Simulation summary

When Sr2Ba3CaN2Sb2 [Fmmm] is calculated with vdW-DF2, the elastic Debye temperature is 262.6 K.

When Sc5AsSe5 [C2/m] is calculated with DFT-PBEsol, the elastic Debye temperature is 379.2 K.

We ran DFT-PBEsol on Ag2HgSiSe3Te [Cm, #8] and found that its elastic Debye temperature is 169.9 K.

When Nb2Co2Cu [P4/mbm, #127] is calculated with DFT-PBEsol, the elastic Debye temperature is 384.0 K.

When Ti6N5 [C2/m] is calculated with DFT-PBEsol, the elastic Debye temperature is 843.7 K.

We ran DFT-PBEsol on CsKNa2Te2 [P-3m1, #164] and found that its elastic Debye temperature is 171.3 K.

When Zr2In [Cmcm, #63] is calculated with DFT (r2SCAN), the elastic Debye temperature is 311.9 K.

When Sr4Ti2MoRuO12 [I4/mmm, #139] is calculated with hybrid DFT (HSE06), the elastic Debye temperature is 613.3 K.

When Mg4TeS3 [Cm, #8] is calculated with DFT (r2SCAN), the elastic Debye temperature is 299.9 K.

When CsLuTe2 [R-3m, #166] is calculated with DFT-PBEsol, the elastic Debye temperature is 168.5 K.

We ran DFT-PBEsol on NiZn13 [C2/m] and found that its elastic Debye temperature is 215.1 K.

We ran DFT-PBEsol on vanadyl molybdate [Cm, #8] and found that its elastic Debye temperature is 512.4 K.

We ran DFT (r2SCAN) on YbNi2AsP [Fmm2, #42] and found that its elastic Debye temperature is 360.9 K.

When CdSnWO6 [P42nm] is calculated with DFT-PBEsol, the elastic Debye temperature is 421.2 K.

When TiVIn [I4mm, #107] is calculated with PET-OMat-S (machine-learned potential), the elastic Debye temperature is 299.1 K.

We ran MACE-MPA-0 (machine-learned potential) on Cu3Ni3Sb2 [Fmmm] and found that its elastic Debye temperature is 300.8 K.

We ran PET-MAD-S 1.6 (machine-learned potential) on K2TlAgH4 [Imm2, #44] and found that its elastic Debye temperature is 243.2 K.

We ran DFT-PBEsol on KRbLi2Te2 [P4mm, #99] and found that its elastic Debye temperature is 191.0 K.

We ran DFT-PBEsol on Ta5WC6 [C2/m, #12] and found that its elastic Debye temperature is 591.3 K.

When Pd2Au5Hg2 [C2/m, #12] is calculated with PET-OMAD-S (machine-learned potential), the elastic Debye temperature is 157.8 K.

When InAl5PAs5 [Cm] is calculated with PET-OMat-S (machine-learned potential), the elastic Debye temperature is 362.8 K.

We ran DFT-PBEsol on V4Mo5 [C2/m, #12] and found that its elastic Debye temperature is 453.0 K.

We ran PET-OMat-S (machine-learned potential) on AgAu7CuSn2 [Cm, #8] and found that its elastic Debye temperature is 130.6 K.

When potassium nickel trichloride [C2/m, #12] is calculated with SevenNet-0 (machine-learned potential) (remark: doubtful: it relaxed to a cell whose proportions differ from the given one's by over 8%), the elastic Debye temperature is 145.0 K.